Simulation summary

Calculations on Al4Se3S (space group P3m1) (-1.5% biaxial strain in the (0001) plane) with PBE+D3(BJ) yield a calculated Eg^dir of 2.378 eV.

Calculations on chalcopyrite cadmium silicon diarsenide (+1.5% (001) biaxial strain) with WC yield a calculated Eg^dir of 0.418 eV. In experiments on unstrained CdSiAs2 (I-42d), the band gap is 1.6 eV.

With DFT-PBEsol, we obtain for Mg₈S₇Se (space group P3m1) (+1% [0001] uniaxial strain, lateral dimensions fixed) a calculated Eg^dir of 2.575 eV.

With PBE0@PBE, we obtain for Ga₂AlAs₃ (space group P3m1) (-2.25% (0001) biaxial strain) a calculated Eg^dir of 2.406 eV.

With DFT-r2SCAN, we obtain for Mg₃PAs (space group Cmme) (+2.4% axial strain in the [001] direction) a calculated Eg^dir of 0.913 eV.

Calculations on In₂AlGaO₆ (space group Cm) (-4.5% (100) biaxial strain) with PBE+D3(BJ) yield a calculated Eg^dir of 2.414 eV.

Calculations on Sr₂NbInO₆ (space group Fm3̄m) (P = 4.5 GPa) with HSE06@PBE yield a calculated Eg^dir of 5.727 eV.

With HSE06@PBE, we obtain for SrY2SnO6 (space group R32) (on the lattice of SrBi2SnO6) a calculated Eg^dir of 2.882 eV.

Calculations on tetraphosphorus pentasulfide (space group P2₁/m) ([100]–[010] shear strain: +1.8%) with PBEsol+D3(BJ) yield a calculated Eg^dir of 2.236 eV.

With HSE06@PBE, we obtain for Ga₂AlPAs₂ (space group I4̄m2) a calculated Eg^dir of 2.130 eV.

Calculations on K3SbS4 (space group Cmc21) (-1% biaxial strain in the (001) plane) with DFT (LDA) yield a calculated Eg^dir of 1.925 eV.

Calculations on BaPbTiSnO6 (space group F-43m) (-2.4% uniaxial strain along [001]) with HSEsol yield a calculated Eg^dir of 4.329 eV.